{"compound": "freestanding HfO2 membrane with (001) faces and 6 cation layers, derived from the monoclinic P21/c polymorph", "system": "2x1 cell, bare film, Zr-doped at 1 Hf sites, cell area 53 Å², dopants in the central layers", "method": "r2SCAN+rVV10", "remark": "not checked against measurements; the k-mesh can miss a band edge", "ionisation energy I (mean of top and bottom faces) [eV]": 7.39, "electron affinity E_vac − E_C (avg. of both sides) [eV]": 3.23, "calculated band-gap energy (counting any surface states) [eV]": 4.2}